DFT results

Calculations on tetragonal ZrAmBa<sub>2</sub>O<sub>6</sub> (space group P4/mmm) with r2SCAN meta-GGA yield an E<sub>f</sub> of -3.3 eV per atom.
Calculations on monoclinic MgNaBO<sub>3</sub> (space group C2/m) with r2SCAN+rVV10 yield an E<sub>f</sub> of -2.7 eV per atom.